First-principles data

When an O atom (neighbours Ga at 1.86 Å (which has 4 O), Ga at 1.87 Å (5 O), Ga at 1.87 Å (5 O)) in amorphous Ga-Zn-O with Ga:Zn = 5:1 (pristine, quenched model 1, 1 eV broadening, energies calibrated against the measured ZnO peak) is calculated with r²SCAN with a full core hole (remark: not checked against measurements; a learned potential made the glass), the peak cross-section of the O K-edge absorption (1st of 3 peaks) is 1.21 Mb, the peak cross-section of the O K-edge absorption (2nd of 3 peaks) is 1.22 Mb and the peak cross-section of the O K-edge absorption (3rd of 3 peaks) is 0.41 Mb.

We ran r²SCAN+rVV10 on rescaled rev-vdW-DF2 geometries on substitutional As at a top-layer Si site of the Si-terminated ZrSi2(021) surface (c shortest, b longest axis (c < a < b)) (remark: the same calculation in rev-vdW-DF2 missed its lab check on pure metals) and found that its substitution energy (As taken from gaseous AsH3 minus 3/2 H2, Si returned to solid Si) is -1.91 eV and its segregation energy (from the like site 5.6 Å deep, negative if this site is favored) is -1.29 eV.

When an O atom (bonded to 4 Zn; 3.04 Å from the defect) at an O vacancy holding one H (charge +1; as H on metal; the missing O was bonded to 2 In and 2 Zn; nearest metals Zn at 2.0 Å, In at 2.3 Å, In at 2.3 Å, Zn at 3.0 Å and Zn at 3.1 Å) in a-InGaZnO (In:Ga:Zn = 2:1:3) is calculated with HSE06 on r²SCAN geometries (remark: such values missed their lab check; a learned potential made the glass), the quadrupole coupling C_Q of ¹⁷O is -2.94 MHz.

When a surface Si atom (bonded to H and 2 Si, and to C of the adsorbate; 1.6 Å below the adsorbate-free surface's top heavy atom) beside reacted hexafluoroacetylacetone (enol) (inserted into a surface Si-Si bond) on Si(100)-(2×1), with one NH2 and one H on each dimer, and every NH2 on the same side of the row (coverage 0.85 per nm²) is calculated with HSE06 ΔSCF on r²SCAN+rVV10 geometries (remark: its lab check passed, but had no case like this; other products may be lower), the core-level Si 2p3/2 binding energy (from the vacuum level of the adsorbate-free surface, calibrated to one measured line) is 104.21 eV and the core-level Si 2p3/2 binding-energy shift (relative to the substrate's own line) is 0.85 eV.

When an In atom (bonded to 6 O at 2.13 to 2.46 Å) in amorphous In-Zn-O with In:Zn = 5:1 (pristine structure from quench run 7) is calculated with LAK on r²SCAN geometries (remark: such values missed their lab check, which had only other elements; a learned potential made the glass), the quadrupole coupling C_Q of ¹¹⁵In is 187 MHz.

We ran r²SCAN+rVV10//rev-vdW-DF2 on CHC adsorbed on Al-terminated D023-ZrAl3(110) (remark: the same calculation in rev-vdW-DF2 missed its lab check) and found that its formation energy (against CH4(g) and H2(g)) is 3.44 eV.

When H_i in a-In-W-O (In:W = 14:1) (site-averaged, EF at the CBM, relative to ½H2) is calculated with HISS (remark: a learned potential made the glass; not checked against measurements; single trapped electrons weren't searched, and may be lower in hybrids; some of its traps are shallow in r2SCAN, and may ionise in a larger cell), the formation energy (charge -1) is 0.41 eV.

When the band of the symmetric Hf-O stretch of O bonded to C and Hf (mixed with the motion of the slab's own bonds; one mode per cell) at the reacting site after the step O-H* + Hf(OMe)4 → O-Hf(OMe)3* + MeOH on α-Al2O3(0001) (hydroxylated, bridging OH: 15.3 nm⁻²) (1.4 nm² per periodic cell) is calculated with DFT (PBEsol) (remark: the product may have lower forms), the mean length of the stretching bonds is 2.013 Å.

When the complex formed by magnesium substituting for silicon and vanadium substituting for silicon in 4H-silicon carbide (4H polytype, charge -1, Cs symmetry, atom: the defect's Mg, with 4 C as neighbours) is calculated with DFT (r2SCAN) (remark: the structure may be metastable in r2SCAN), the on-site force constant (stiffest axis, with all other atoms held) is 15.4 eV/Å², the on-site force constant (middle axis, with all other atoms held) is 13.4 eV/Å² and the on-site force constant (softest axis, with all other atoms held) is 12.2 eV/Å².

We ran RPBE ΔSCF on r²SCAN+rVV10 geometries on an In atom (bonded to 3 Cu of the surface) of reacted InI3 (split into In (on Cu) and 3 × I (on Cu)) on bare Cu(111) slab (adsorbed at an areal density of 1.14/nm²) (remark: its lab check passed, but had no case like this; its calibration, in a metal, may not carry over; other products may be lower) and found that its core-level In 3d5/2 binding energy (from the Fermi level, calibrated to one measured line) is 444.13 eV.

We ran PBEsol on rescaled r²SCAN geometries on an extra Br atom in amorphous Ti35Si22N43 (mean over cells, without zero-point energy) (remark: not checked against measurements; a site's energy may be too low, if the glass itself settled; a saddle's energy may be too low, if the glass itself settled; a most stable site has a host atom moved to another place, and a lower one may have been missed; leaves out a cell with no converged saddle; for H in metallic glasses such barriers are mostly above the measured ones; a learned potential made the glass) and found that its activation energy of diffusion is 4.85 eV.

We ran HSE06-D3(BJ)//r²SCAN+rVV10 on the reaction Zr* + 4 F* + CO(g) → Zr vacancy + ZrF4(CO)(g) at a top Zr atom (originally bonded to 6 F; already out on the surface, 6.4 Å from its lattice site) on fluorinated m-ZrO2(-111), F areal density 18.0 × 10¹⁴ cm⁻² (rebuilt surface geometry, in-plane cell area 1.33 nm²) (remark: not checked against measurements; the surface has many rebuilt forms, and lower ones may exist; the surface is metastable, as it has a lower form) and found that its overall reaction energy per atom removed is 2.16 eV.